Simulation summary

According to HSE, VP₄O₁₂ (space group P2₁) has a size of the largest magnetic moment inside any vanadium atomic sphere of 0.80 μB. At the HSE level, C14H16CuN2O6 (space group P21/c) shows a size of the largest magnetic moment inside any copper atomic sphere of 0.75 μB. At the HSE level, Ce4CI2Br3 (space group C2/m) shows a size of the largest magnetic moment inside any cerium atomic sphere of 1.03 μB. According to HSE, CrSr₂O₃Br (space group P4/nmm) has a size of the largest magnetic moment inside any chromium atomic sphere of 2.31 μB. According to HSE, Co₃SrCs₂F₁₂ (space group C2/m) has a size of the largest magnetic moment inside any cobalt atomic sphere of 3.16 μB and a size of the largest magnetic moment inside any fluorine atomic sphere of 0.14 μB. At the HSE level, CuSbF₅ (space group C2/c) shows a size of the largest magnetic moment inside any copper atomic sphere of 0.82 μB. According to HSE, ZnBaCsF₆ (space group Imma) has a size of the largest magnetic moment inside any zinc atomic sphere of 0.31 μB and a size of the largest magnetic moment inside any fluorine atomic sphere of 0.17 μB. At the HSE level, RbFeS₂O₈ (space group C2/m) shows a size of the largest magnetic moment inside any iron atomic sphere of 4.09 μB.